DFT results

When Cr₂Bi₃ (Pm) is calculated with r2SCAN+rVV10, the crystallographic density Dx is 9.20 g/cm^3, the energy above the convex hull of competing phases is 50 meV per atom, the atomization energy per atom is 2.98 eV per atom and the electronic DOS g(EF) is 0.19 per eV per atom.
We ran r²SCAN on the (210) surface of MgB4 (Pnma) and found that its VBM depth below vacuum is 4.3 eV.
We ran r2SCAN+rVV10 on LaBiRuO₅ (Pnma) and found that its maximum atomic magnetic moment μ_max is 0.94 Bohr magnetons, its saturation magnetization is 0.00 T and its energy of the lowest non-ferromagnetic order relative to the ferromagnetic state is -54 meV per magnetic atom.
When AgThNTe (P4/nmm) is calculated with r²SCAN, the modulus of rigidity (G) is 41 GPa and the E is 103 GPa.
We ran r²SCAN on CsCuHfS₃ (P2₁/m) and found that its mass fraction released as S in the first step is 4.5 %.
We ran r²SCAN on SrIn2WTe6 (P1) and found that its volume per atom is 35 Å³ per atom.
We ran r2SCANh on NbO2 (I4/mmm) and found that its calculated direct gap Eg^dir is 1.30 eV, its crystallographic density Dx is 5.19 g/cm^3 and its energy above the convex hull of competing phases is 197 meV per atom. Experiment gives NbO2 (I41/a) a density of 5.9 g/cm³ (single crystal, 293 K).
When the (110) surface of ZrNbFe4 (F-43m) is calculated with r2SCAN+rVV10, the surface energy σ is 2.9 J/m².
When Rh3F4 (P-1) is calculated with r²SCAN, the crystallographic density Dx is 7.39 g/cm^3, the energy above the convex hull of competing phases is 84 meV per atom, the atomization energy per atom is 4.13 eV per atom and the electronic DOS g(EF) is 0.37 per eV per atom.
When Cs₃Tl₂Pb₄ (Immm) is calculated with HSE, the calculated energy band gap is 0.7 eV.
We ran PBE0 on Ca4Pd3RhF16 (P-1) and found that its net magnetization is 0.0 Bohr magnetons per atom.
We ran GGA-PBEsol on Ta₃Fe₃BiSb₂(101̄1) (P3m1) (no spin) (remark: may be polar) and found that its surface energy σ is 2.1 J/m².
When BeAlB (F-43m) is calculated with HSE, the calculated energy band gap is 0.2 eV.
We ran r2SCAN+rVV10 on Y₂ZrGeTe₆ (Fdd2) and found that its volume per atom is 33 Å³ per atom.
We ran r²SCAN on BaBiCuF₇ (Pc) and found that its volume per atom is 15 Å³ per atom.
We ran r²SCAN on BaAl₂TeO₆ (Pc) and found that its E_f is -2.5 eV per atom.
When Bi₂TeSe₅ (Pm) is calculated with r2SCAN+rVV10, the crystallographic density Dx is 7.40 g/cm^3, the energy above the convex hull of competing phases is 118 meV per atom, the atomization energy per atom is 2.80 eV per atom and the electronic DOS g(EF) is 0.26 per eV per atom.
When Be₄Al₅V₃O₁₆ (P2₁/m) is calculated with r2SCAN+U, the B0 is 227 GPa.
We ran derived from diffusion Monte Carlo on cohesion (with LDA's fixed nodes) and from the RPA on formation and cohesion (on r2SCAN's orbitals) on Mg₂Al₂C₂S (R3̄m) and found that its RPA underbinding in the cohesive energy is 0.24 eV per atom.
When BeSnBi₂ (P3̄m1) is calculated with r2SCAN+rVV10, the volume per atom is 29 Å³ per atom.
We ran r²SCAN on Pd₂HfO₆ (Pmn2₁) and found that its crystallographic density Dx is 8.05 g/cm^3, its energy above the convex hull of competing phases is 30 meV per atom and its atomization energy per atom is 5.05 eV per atom.
We ran r2SCAN+U on Cr₁₆O₂₃ (C2) and found that its volume per atom is 10 Å³ per atom.
When Mg₅MnV₂O₈ (I2₁2₁2₁) is calculated with r2SCAN+U, the calculated energy band gap is 2.4 eV.
We ran r2SCAN+U on NbWO₅ (P2/m) and found that its net magnetization is 0.0 Bohr magnetons per atom.
We ran r2SCAN+rVV10 on PtSc₂S₄ (P4/ncc) and found that its net magnetization is 0.0 Bohr magnetons per atom.
When YHfPt₆ (R3̄m) is calculated with r²SCAN, the modulus of rigidity (G) is 83 GPa and the E is 220 GPa.
When Mg₁₁Ni₂Mn₇Ge₁₀O₄₀ (R3̄m) is calculated with r2SCANh, the calculated energy band gap is 2.2 eV.
When VMn2C2 (Cmcm) is calculated with r²SCAN, the E_f is -0.1 eV per atom.
We ran HSE on Cs₄Cd₂GaVSe₈ (C2) and found that its calculated energy band gap is 1.9 eV.
We ran r²SCAN on Cs₃PdPb₄(010) (Pmmn) and found that its surface energy σ is 0.2 J/m².
We ran GGA-PBEsol on the (10-10) surface of ZrNb3Fe8 (P3m1) and found that its surface energy σ is 3.0 J/m².
When V8Ru16ZnGe7 (Fm-3m) (double counting: fixed, bands: r2scan, kelvin: 600) is calculated with r2SCAN+DMFT at 600 K with a fixed double counting, paramagnetic, the band gap of the paramagnetic state from DMFT is 0.0 eV, the maximum persistent local magnetic moment along one axis in the paramagnetic state (DMFT) is 0.56 Bohr magnetons and the maximum DMFT instantaneous local moment √⟨m_z²⟩ is 1.84 Bohr magnetons.